H₂ on Mo(321) | detailed balance with unit sticking on r²SCAN+rVV10//rev-vdW-DF2 (remark: the same calculation in rev-vdW-DF2 missed its lab check on binding energies) | log10 k_des(200 °C) in s⁻¹: 8.9 | log10 k_des(300 °C) in s⁻¹: 9.9 | log10 k_des(400 °C) in s⁻¹: 10.5